DFT results

When an In atom (bonded to 6 O; 2.44 Å from the defect) at an O vacancy holding two H (charge +2; as one H on metal and a hydroxyl; the missing O was bonded to 2 In and 1 Zn; nearest metals In at 2.1 Å, Zn at 2.1 Å, In at 2.2 Å, Ga at 2.9 Å and Zn at 3.4 Å) in a-InGaZnO₄ (cooling rate 3 K/ps) is calculated with DFT-r2SCAN (remark: such values missed their lab check, which had only other elements; a learned potential made the glass), the quadrupole coupling constant C_Q of ¹¹⁵In is 184 MHz and the quadrupolar asymmetry parameter ηQ is 0.43.